DFT results

Q: What does DD-RSH-CAM give for trigonal ordered Mg0.2Zn0.8O (P3m1, no. 156)?
A: The theoretical DD-RSH-CAM band gap is 4.39 eV.
In the lab, Mg0.2Zn0.8O (alloy, wurtzite, P63mc) shows an optical gap of 3.75 eV (film, 300 K, nominal composition, Mg fraction 0.1725 by EDX, Tauc plot of absorption).

Q: What does DD-RSH-CAM give for Ba4In6O13 (Iba2)?
A: The theoretical DD-RSH-CAM band gap is 2.62 eV.